Pt5InTe (P4/mmm) by r²SCAN → average Pt Bader charge -0.36 e, average In Bader charge 1.18 e, average Te Bader charge 0.64 e
HgFeCl14 (C2) by r2SCAN+rVV10 → average Hg Bader charge 0.92 e, average Fe Bader charge 1.50 e, average Cl Bader charge -0.17 e
Pd14AuTe (Amm2) by r²SCAN → average Pd Bader charge -0.02 e, average Au Bader charge -0.19 e, average Te Bader charge 0.51 e
K2Cr3O10 (P21/c) by r²SCAN → Cr–O nearest-neighbor distance 1.58 Å, K–O nearest-neighbor distance 2.71 Å
Ba6SrMg2 (C2/m) by r²SCAN → orbital-resolved DOS at EF for Ba 5d (eV⁻¹ per Ba atom) 0.77, orbital-resolved DOS at EF for Sr 4d (eV⁻¹ per Sr atom) 0.68
BaZnSbF7 (P21/c) by r²SCAN → 5p orbital population per Sb atom (occupied states) 1.1, occupied Sb 5p band center relative to the valence band maximum -4.54 eV, 2p orbital population per F atom (occupied states) 5.7, occupied F 2p band center relative to the valence band maximum -3.54 eV
LiNb(PO4)2 (C2/m) by r²SCAN → energy above hull (E_hull) 46 meV per atom, energy of cohesion 5.68 eV per atom, crystallographic density Dx 2.39 g/cm^3
FeRh3 (P63/mmc) by r²SCAN → average Fe Bader charge 0.77 e, average Rh Bader charge -0.26 e
Sr6S5 (C2/m) by r2SCAN+rVV10 shifted to the HSE06 gap → computed offset of the absorption onset above the band gap 0.22 eV, direct-transition absorption onset at α = 10 × 10⁴ cm⁻¹ 1.73 eV, coefficient of direct absorption for 589 nm light 16 per μm, ideal PCE at 0.5 μm absorber thickness (direct transitions only) 19.9 %
Ca11AlP9 (Iba2) by r²SCAN → average Bader volume per Ca atom 14.2 Å3, average Bader volume per Al atom 7.2 Å3, average Bader volume per P atom 35.2 Å3
Zr2In3 (P4/m) by r²SCAN → average interband contribution to Im(ε) in the 800–2500 nm range 28
GaCr5Se8 (F-43m) by r²SCAN → average Ga Bader charge 1.08 e, average Cr Bader charge 1.20 e, average Se Bader charge -0.89 e
Ba2Pd2Al3 (C2/m) by r²SCAN → real part ε1 of the complex permittivity for 633 nm light -3.5, ε2 at 633 nm 12
Fe4CoGe2 (R-3m) by r²SCAN → average Bader volume per Fe atom 11.1 Å3, average Bader volume per Co atom 11.7 Å3, average Bader volume per Ge atom 14.5 Å3
O (P42/mnm) by r2SCAN+rVV10 → mh* (ab plane) 15 m0
Hf2FePtBi2 (I-42d) by r²SCAN → elastic shear modulus 58.2 GPa, tensile modulus 153 GPa, Poisson coefficient 0.31, crystallographic density Dx 13.5 g/cm^3, incompressibility K 135 GPa, universal anisotropy 0.09